Simulation summary

Crystal  System  Theory  Remark  Result
transition state in the aqueous oxidation of the Si-H bond of SiH2(GeH3)-H (a cluster model of SiGe) by H2O2 with HCl  3 further explicit waters, etchant at 1 mol/L, its parts already together, one-step oxidation; at this point: Si-O forms, H-O forms, Si-H breaks, O-O breaks and H transfer  ωB97M-V/SMD//B3LYP-D4  probably too high, as this functional overestimates saddles with a long O-O bond  Wiberg bond order between the central Si and the leaving H 0.65; IAO partial charge of the central Si 0.50 e; leaving-hydrogen IAO charge -0.03 e; Wiberg index of the developing Si···O bond 0.11
first transition state in the aqueous cleavage of the Si-H bond of Si(OH)-H on an edge of a ten-atom cage cut from silicon and capped with H, as on a (100) face (a cluster model of silicon) by NH2O⁻  3 further explicit waters, etchant at 1 mol/L, associative path; at this point: Si-O forms and H transfer  ωB97M-V/SMD//B3LYP-D4  -  Wiberg bond order between the central Si and the leaving H 0.89; IAO partial charge of the central Si 0.78 e; leaving-hydrogen IAO charge -0.16 e; Wiberg index of the developing Si···O bond 0.15
intermediate in the aqueous oxidation of the Si-H bond of SiH3-H by ClO⁻  3 further explicit waters, etchant at 1 mol/L, multistep oxidation; at this point: adduct  ωB97M-V/SMD//B3LYP-D4  -  Wiberg bond order between the central Si and the leaving H 0.90; IAO partial charge of the central Si 0.63 e; leaving-hydrogen IAO charge -0.19 e; Si–O Wiberg index for the newly created bond 0.25
first transition state in the aqueous oxidation of the Si-H bond of Si(SiH3)3-H (a cluster model of silicon) by H2O2  2 further explicit waters, etchant at 1 mol/L, multistep oxidation; at this point: Si-O forms  ωB97M-V/SMD//B3LYP-D4  -  Wiberg bond order between the central Si and the leaving H 0.81; IAO partial charge of the central Si 0.14 e; leaving-hydrogen IAO charge -0.23 e; Wiberg index of the developing Si···O bond 0.20
the first intermediate in the aqueous cleavage of the Si-H bond of SiH2(NH2)-H (a cluster model of hydrogen-rich nitride or polysilazane) by HF  3 further explicit waters, etchant at 1 mol/L, associative path; at this point: adduct  ωB97M-V/SMD//B3LYP-D4  -  Wiberg bond order between the central Si and the leaving H 0.91; IAO partial charge of the central Si 1.01 e; leaving-hydrogen IAO charge -0.19 e; Si–F Wiberg index for the newly created bond 0.42
intermediate in the aqueous oxidation of the Si-H bond of Si(SiH3)2(OH)-H (a cluster model of silicon) by H2SO5  3 further explicit waters, etchant at 1 mol/L, its parts already together, multistep oxidation; at this point: adduct  ωB97M-V/SMD//B3LYP-D4  -  Wiberg bond order between the central Si and the leaving H 0.93; IAO partial charge of the central Si 0.61 e; leaving-hydrogen IAO charge -0.13 e
the second transition state in the aqueous cleavage of the Si-H bond of Si(SiH3)3-H (a cluster model of silicon) by HF  4 further explicit waters, etchant at 1 mol/L, associative path; at this point: Si-H breaks and H transfer  ωB97M-V/SMD//B3LYP-D4  -  Wiberg bond order between the central Si and the leaving H 0.33; IAO partial charge of the central Si 0.45 e; leaving-hydrogen IAO charge -0.31 e
transition state in the aqueous cleavage of the Si-H bond of Si-H on the dimer of a nine-atom cage cut from Si(100) and capped with H (a cluster model of silicon) by acid hydrolysis with H3O⁺  3 further explicit waters, etchant at 1 mol/L, direct path with no adduct; at this point: Si-O forms, Si-H breaks and H transfer  ωB97M-V/SMD//B3LYP-D4  -  Wiberg bond order between the central Si and the leaving H 0.41; IAO partial charge of the central Si 0.47 e; leaving-hydrogen IAO charge -0.28 e; Wiberg index of the developing Si···O bond 0.51
the second transition state in the aqueous oxidation of the Si-H bond of Si(OSiH3)(SiH3)2-H (a cluster model of silicon's native oxide) by ClO⁻  3 further explicit waters, etchant at 1 mol/L, multistep oxidation; at this point: H-O forms, Si-H breaks and O-Cl breaks  ωB97M-V/SMD//B3LYP-D4  -  Wiberg bond order between the central Si and the leaving H 0.59; IAO partial charge of the central Si 0.81 e; leaving-hydrogen IAO charge -0.20 e
first transition state in the aqueous oxidation of the Si-H bond of SiH(SiH3)F-H (a cluster model of silicon) by peracetic acid  3 further explicit waters, etchant at 1 mol/L, multistep oxidation; at this point: Si-O forms and H transfer  ωB97M-V/SMD//B3LYP-D4  -  Wiberg bond order between the central Si and the leaving H 0.91; IAO partial charge of the central Si 0.91 e; leaving-hydrogen IAO charge -0.18 e; Wiberg index of the developing Si···O bond 0.32